First-principles data

Within PBEsol, chalcopyrite MgSiAs2 (I-42d) (remark: doubtful) is found to have a static k value of 12.5.
Within PBEsol, trigonal RbLiTeBr₆ (P312, No. 149) (on the lattice of RbLiTeCl6) is found to have a static k value of 8.7.
orthorhombic TaNbSb₂O₁₀ (Amm2, No. 38) was studied in PBEsol, where its static k value equals 12.4.
Within r²SCAN+D3(BJ), rhombohedral Na₂SiSeO₆ (R3, No. 146) is found to have a static k value of 7.4.
rhombohedral CsBrF₆ (R-3m, No. 166) (on the lattice of CsClF6) was studied in r²SCAN, where its static k value equals 5.8.
Within r²SCAN, monoclinic BaSr₂CaTe₄ (P2/m, No. 10) (+0.5% biaxial strain in the (100) plane) is found to have a static k value of 12.0.
Li2BaTiO4 (I-42m) was studied in r²SCAN, where its static k value equals 11.1.
Within PBEsol, Sr2SnO2SeS (Cm) is found to have a static k value of 17.9.